First-principles data

Compound, Case, Functional, Remark, Result
amorphous silicon oxycarbide with 9% C and no H (modelled as Si42C10O64), "reaction Si-O + CH3OH → Si-OCH3 + H-O of one molecule with one Si-O bond, at one 1.63 Å bond picked as typical, with the attacked Si bonded to 4 O, and the leaving O to 2 Si at an angle of 134° to the bond", r2SCAN+rVV10, the glass is a bond-switching model, ΔE_ZPE (free gas + empty glass → pre-reactive complex) 0.06 eV; zero-point energy correction to the transition-state energy relative to the free gas and the empty glass -0.01 eV; ZPVE contribution to the reaction energy ΔE_r (w.r.t. the gas-phase reactant and guest-free glass) 0.10 eV
organosilicate glass (SiCOH) with one methyl group to each Si (modelled as Si22C22O33H66), "reaction Si-O + H2S → Si-SH + H-O of one molecule with one Si-O bond, at one 1.63 Å bond picked as typical, with the attacked Si bonded to 3 O and 1 C, and the leaving O to 2 Si at an angle of 133° to the bond", r2SCAN+rVV10, the glass is a bond-switching model, ΔE_ZPE (free gas + empty glass → pre-reactive complex) 0.08 eV; ZPVE contribution to the reaction energy ΔE_r (w.r.t. the gas-phase reactant and guest-free glass) 0.13 eV
amorphous phase of WO₃, "reaction W-O + H2O → W-OH + H-O of one molecule with one W-O bond, at one 1.94 Å bond picked as typical, with the attacked W bonded to 6 O, and the leaving O to 2 W at an angle of 121° to the bond", r2SCAN+rVV10, "a learned potential made the glass; other bonds change too; its cells are open ones, with large voids", ΔE_ZPE (free gas + empty glass → pre-reactive complex) 0.10 eV; ZPVE contribution to the reaction energy ΔE_r (w.r.t. the gas-phase reactant and guest-free glass) 0.05 eV
amorphous Zr2Al2O7, "reaction Al-O + H2 → Al-H + H-O of one molecule with one Al-O bond, at one 1.81 Å bond picked for a low transition state, with the attacked Al bonded to 5 O, and the leaving O to 1 Al and 2 Zr at angles of 101° and 125° to the bond", r2SCAN+rVV10, a learned potential made the glass, ΔE_ZPE (free gas + empty glass → pre-reactive complex) 0.20 eV
amorphous HfSiO4, "reaction Hf-O + CH3OH → Hf-OCH3 + H-O of one molecule with one Hf-O bond, at one 2.19 Å bond picked as typical, with the attacked Hf bonded to 7 O, and the leaving O to 1 Si and 2 Hf at angles of 87° and 136° to the bond", r2SCAN+rVV10, a learned potential made the glass; other bonds change too, ΔE_ZPE (free gas + empty glass → pre-reactive complex) 0.09 eV